DFT results

According to r2SCAN, sulfur on the phosphorus site (next to 2 Al and 2 Ga) in ordered Ga₀.₅Al₀.₅P₀.₃₇₅As₀.₆₂₅ (Pm, No. 6) (1 in 6) (remark: doubtful: it includes the strain energy of another functional's geometry) has a substitution energy of 0.45 eV.

According to PBE, lithium on the silicon site (next to 1 C) in Si₇C (P4̄3m, No. 215) (1 in 28) has a substitution energy of 0.73 eV.

At the MACE-MPA-0 (machine-learned potential) level, hafnium on the yttrium site in YScIn₂N₄ (Pmmm, No. 47) (1 in 4) shows a substitution energy of -0.48 eV.

According to PBEsol, chlorine on the oxygen site in cubic silver oxide (1 in 8) (remark: doubtful: it includes the strain energy of another functional's geometry) has a substitution energy of 1.15 eV.

At the PBE level, phosphorus on the sulfur site in rock-salt lead sulfide (1 in 16) shows a substitution energy of 1.82 eV.

According to PBEsol, hydrogen on the oxygen site (site 3 of 3) in ordered Mg₀.₈Zn₀.₂O (R3̄m, No. 166) (1 in 20) has a substitution energy of 6.23 eV.

According to PET-MAD-S 1.6 (machine-learned potential), magnesium on the strontium site in cubic perovskite strontium titanate (1 in 8) has a substitution energy of 3.45 eV.

At the LDA level, Br substituting for Te (site 3 of 9) in Bi2Sb4Te9 (P1) (1 in 18) (remark: doubtful: it includes the strain energy of another functional's geometry) shows a substitution energy of -0.55 eV.

At the LDA level, zinc on the gallium site (site 2 of 2) in Sc₃InGa₂N₆ (Cm, No. 8) (1 in 4) (remark: doubtful: it includes the strain energy of another functional's geometry) shows a substitution energy of 1.78 eV.

At the PBE level, oxygen on the nitrogen site (site 1 of 2) in beta-silicon nitride (1 in 16) shows a substitution energy of 1.14 eV.

According to LDA, bismuth on the germanium site (next to 4 Si) in ordered Si₀.₅Ge₀.₅ (P3m1, No. 156) (1 in 16) (remark: doubtful: it includes the strain energy of another functional's geometry) has a substitution energy of 1.52 eV.

At the revPBE level, Si substituting for Sb in In3As2Sb (I-4m2) (1 in 5) (remark: doubtful: it includes the strain energy of another functional's geometry) shows a substitution energy of 1.21 eV.

According to r2SCAN, selenium on the sulfur site in LaCuOS (lanthanum copper oxysulfide) (P4/nmm, No. 129) (1 in 8) has a substitution energy of 0.21 eV.

According to PBEsol, antimony on the selenium site in a sheet of GePtS₂Se₂ (1 in 12) has a substitution energy of 1.30 eV.

At the MACE-MPA-0 (machine-learned potential) level, rhenium on the molybdenum site in W₂MoSi₆ (C222, No. 21) (1 in 4) shows a substitution energy of 0.79 eV.

According to MACE-MPA-0 (machine-learned potential), germanium on the arsenic site in ordered AlAs₀.₅Sb₀.₅ (P4̄m2, No. 115) (1 in 8) has a substitution energy of 1.22 eV.

At the PET-OMat-S (machine-learned potential) level, silicon on the aluminum site in G-phase MnAl₁₂ (1 in 24) shows a substitution energy of 0.32 eV.

At the LDA level, iodine on the selenium site in ordered SnS₁.₅Se₀.₅ (Imm2, No. 44) (1 in 4) (remark: doubtful: it includes the strain energy of another functional's geometry) shows a substitution energy of -0.28 eV.

According to r2SCAN+D3(BJ), B substituting for C in CaZnC2O6 (R-3) (1 in 8) has a substitution energy of -0.68 eV.

According to PBEsol, selenium on the bromine site in a sheet of AuBr (gold(I) bromide) (1 in 18) has a substitution energy of 0.98 eV.

At the r2SCAN level, nickel on the cobalt site in a sheet of NbCoTe₂ (1 in 8) (remark: doubtful: it includes the strain energy of another functional's geometry) shows a substitution energy of -0.60 eV.

At the WC level, oxygen on the nitrogen site (next to 4 Ga) in Ga₅AlN₃P₃ (P3m1, No. 156) (1 in 12) (remark: doubtful: it includes the strain energy of another functional's geometry) shows a substitution energy of -1.83 eV.

At the LDA level, As substituting for P in CeOs4P12 (Im-3) (1 in 24) shows a substitution energy of 0.60 eV.

At the r2SCAN level, fluorine on the oxygen site (site 1 of 2) in Cs₃TaO₈ (I4̄2m, No. 121) (1 in 16) shows a substitution energy of -2.74 eV.

At the SCAN level, In substituting for Cd in zinc-blende CdS (F-43m) (1 in 16) (remark: doubtful: it includes the strain energy of another functional's geometry) shows a substitution energy of 0.88 eV.

According to PET-OMat-S (machine-learned potential), silver on the nickel site in NiFeSb (R3m, No. 160) (1 in 8) (remark: doubtful) has a substitution energy of 1.71 eV.

According to rVV10, bismuth on the platinum site in SnPtSe₄ (P3̄m1, No. 164) (1 in 4) has a substitution energy of 0.97 eV.

At the r2SCAN level, lead on the gallium site in GaIn₂P₂As (P3m1, No. 156) (1 in 4) (remark: doubtful: it includes the strain energy of another functional's geometry) shows a substitution energy of 1.70 eV.

According to PET-MAD-S 1.6 (machine-learned potential), a substitutional vanadium atom in Nb (niobium) (Im3̄m, No. 229) (1 in 32) has a substitution energy of 0.15 eV.

According to PBEsol, Ti substituting for Y in YSc2N3 (Pmmm) (1 in 4) has a substitution energy of -0.66 eV.

At the SCAN level, Bi substituting for Ge in ilmenite-type MnGeO3 (R-3) (1 in 8) (remark: doubtful: it includes the strain energy of another functional's geometry) shows a substitution energy of 3.87 eV.

According to r2SCAN+SOC, zirconium on the tungsten site (site 3 of 4) in ordered W₀.₅Mo₀.₅ (Pmm2, No. 25) (1 in 16) (remark: doubtful: it includes the strain energy of another functional's geometry) has a substitution energy of -0.12 eV.